DFT results

- GaAsP2Se6 (space group P2_1, no. 4), -2% biaxial strain in the (100) plane: PBEsol E_strained − E_unstrained 2.613 meV per atom, mean in-plane stress σ∥ (positive = tensile) -0.855 GPa
- GeSn2N4 (space group P2_1/m, no. 11), +1.5% uniaxial strain along [001]: PBEsol V/N 15 Å3/atom
- NbLaPb2O6 (space group Fm-3m, no. 225): PBE E_f -2.1 eV atom⁻¹
- Sb2WO6 (space group Aea2), +1% biaxial strain in the (010) plane: PET-OMat-S (machine-learned potential) (remark: doubtful: it relaxed to a cell whose proportions differ from the given one's by over 8%) E_strained − E_unstrained 1.455 meV per atom, mean in-plane stress σ∥ (positive = tensile) 1.515 GPa